1. Sr₃Cu₂O₅ (Immm): Boltzmann equation in r2SCAN+U (remark: without scattering by spins) κL,max/κL,min at 300 K from the r²SCAN+U phonon BTE 1.51, minimum over directions of the lattice thermal conductivity κl at 300 K from Boltzmann transport using r2SCAN with a Hubbard U correction 6.19 W m-1 K-1, directionally averaged κL at 300 K (BTE, r2SCAN+U) 7.40 W m-1 K-1
2. LaPtSb (F4̄3m), temperature: 900, bands: hse06, carriers: holes, doping: 19: strained cells' levels (r2SCAN, without spin-orbit coupling) valence-band deformation potential 1.5 eV
3. Rb₂KBi₃O₉ (P4/mmm): r²SCAN magnetization M 0.00 μB per atom
4. FeScI (F4̄3m), no spin: r²SCAN average volume per atom 18.1 Å³/atom
5. Ti₄O₇ (P1): r2SCAN+U crystal density 4.26 g cm⁻³, formation energy with respect to competing phases 4 meV/atom; vs observed: Ti4O7 (room-temperature triclinic, P-1): density = 4.32 g/cm³ (298 K, X-ray density)
6. CoTi2NbS6 (R-3): r2SCAN, from the optical spectrum plasma frequency of the Drude term 2.32 eV
7. (0001) B₆TeO₁₂ surface (R3̄): r²SCAN (remark: may be polar) surface energy γ 0.75 J m-2
8. perovskite CaFeO₃ (Pnma): r²SCAN (remark: the magnetic order is undecided) magnetization M 0.00 μB per atom